Calculated properties

H interstitial near the SiO₂/4H-SiC(1-100) interface, 5.6 Å into the amorphous SiO2 from interface 2, bonded to 1 O at charge +1, bonded to 1 Si at charge -1 by r2SCAN (remark: one site in one model; the same calculation in HSE06 missed its lab check) => transition level above valence band of 4H-SiC (+1/-1) 1.70 eV